With r²SCAN, we obtain for a neutral iron vacancy in NiPt2Fe in P4mm (32-atom supercell) a density of states within about 0.4 eV of the Fermi level of 0.758 states/eV per atom, a spin polarisation near the Fermi level of -44.91 %, a net spin moment of the cell of 33.47 μB and a largest spin moment on one atom of 3.306 μB. Calculations on the (1 1 0) surface plane of AuSb in Fm-3m (film 10.0 angstroms in thickness) with HSE12s yield a work function of 4.83 eV.